First-principles data

| compound | symmetry | functional | average bond length from Pb to its 9 closest atoms [Å] |
|---|---|---|---|
| orthorhombic BaPb3V2O8 | Amm2, #38 | r2SCAN | 2.727 |
| orthorhombic Ba3PbV2O8 | Amm2, #38 | r2SCAN | 2.727 |